Simulation summary

## Tl2Ba2GeSe5 (I4/m)
r2SCAN results
formation energy: -1.21 eV per atom

## FeIn<sub>2</sub>Se<sub>3</sub>S (No. 1)
r2SCAN+rVV10 results
formation energy: -0.62 eV per atom

## tantalum boride Ta<sub>7</sub>B<sub>2</sub> (No. 59)
r2SCAN results
formation energy: -0.40 eV per atom

## SrZn<sub>2</sub>Te<sub>2</sub>O<sub>7</sub> (No. 5)
r2SCAN results
formation energy: -1.66 eV per atom

## zinc gold fluoride ZnAuF<sub>3</sub> (No. 131)
r2SCAN results
formation energy: -1.68 eV per atom

## vanadium molybdenum sulfide V<sub>2</sub>MoS<sub>6</sub> (No. 194)
r2SCAN+rVV10 results
formation energy: -1.02 eV per atom

## MnVSe<sub>3</sub>F (No. 1)
r2SCAN+rVV10 results
formation energy: -1.30 eV per atom

## copper mercury beryllium oxide Cu<sub>2</sub>HgBeO<sub>5</sub> (No. 3)
r2SCAN+rVV10 results
formation energy: -1.07 eV per atom

## yttrium molybdenum nitride YMoN<sub>3</sub> (No. 9)
r2SCANh results
formation energy: -0.94 eV per atom

## RuNbO5 (P-1)
r2SCAN+rVV10 results
formation energy: -1.97 eV per atom

## orthorhombic bismuth selenide (No. 62)
r2SCAN+D4 results
formation energy: -0.43 eV per atom
experiment: Bi2Se3 (R-3m): formation enthalpy = -33.45 kcal/mol (298 K, thermochemical measurement)

## calcium antimonide Ca<sub>3</sub>Sb (No. 86)
r2SCAN results
formation energy: -0.75 eV per atom